Computed values

r2SCAN gives Ti23S25 [Pm] (remark: the magnetic order is undecided) a largest atomic moment of 0.22 μB, a magnetisation of 0.02 T, a size of the spin polarisation at Fermi level of 26 % and a lead of parallel spins over the best other order of -0.2 meV per magnetic atom. r2SCAN predicts that the iron arsenide Fe3As [#223] has a largest atomic moment of 2.74 μB, a magnetisation of 1.88 T, a size of the spin polarisation at Fermi level of 33 % and a lead of parallel spins over the best other order of 137 meV per magnetic atom. r2SCAN gives YTi3O6 [P-1] a largest atomic moment of 0.47 μB, a magnetisation of 0.00 T and a lead of parallel spins over the best other order of -5 meV per magnetic atom. r2SCAN gives the Y-Fe-Al compound YFeAl2 [#63] a largest atomic moment of 2.36 μB, a magnetisation of 0.33 T, a size of the spin polarisation at Fermi level of 38 % and a lead of parallel spins over the best other order of 10 meV per magnetic atom. r2SCAN+U predicts that the calcium manganese oxide CaMn2O4 [#57] has a largest atomic moment of 3.30 μB, a magnetisation of 0.00 T and a lead of parallel spins over the best other order of -33 meV per magnetic atom. In experiments on it, the ordered moment is 3.6 μB (orthorhombic, for Mn, 4.2 K). r2SCAN gives CoNb8O9 [Pmmm] a largest atomic moment of 1.97 μB, a magnetisation of 0.00 T, a size of the spin polarisation at Fermi level of 0.00 % and a lead of parallel spins over the best other order of -12.4 meV per magnetic atom. r2SCAN gives the nickel indium niobium oxide NiIn5Nb6O24 [#2] a largest atomic moment of 1.91 μB, a magnetisation of 0.00 T and a lead of parallel spins over the best other order of -4.9 meV per magnetic atom. r2SCANh predicts that Ti3Sn12OsO32 [Fmmm] (remark: the magnetic order is undecided) has a largest atomic moment of 1.03 μB and a magnetisation of 0.04 T.